Calculated properties

Task: estimate the DFT (r2SCAN) result for CoRh2Zn (P4/mmm).
Answer: incompressibility 201 GPa

Q: What does DFT (r2SCAN) give for the LaZr2VO8(110) surface (I-42m)?
A: The surface energy per unit area is 0.95 J m-2.

Q: What does r2SCAN+rVV10 give for AcSi2 (P4_2/mmc)?
A: The heat of formation is -0.61 eV atom⁻¹.

Task: estimate the DFT (r2SCAN) result for Ir2B (Pnnm).
Answer: ρ 17.68 g/cm³, ΔE vs. competing phases 132 meV atom⁻¹, E_coh 6.88 eV atom⁻¹ and N(EF) 0.43 per eV per atom